Formula & Space group & Case & Functional & QTAIM charge of Nb in the ground-state configuration [e] & Magnetic moment of the niobium atom in the minimum-energy configuration [μB] & Relaxation volume in the lowest-energy state [Å3] & Shortest Nb-N distance in the lowest-energy state [Å] & Shortest Nb-Zr distance in the lowest-energy state [Å] \\
\hline
ZrN & Fm-3m & Nb migration by the interstitial mechanism & r2SCAN meta-GGA & 0.72 & 0 & 26.6 & 2.06 & 2.22 \\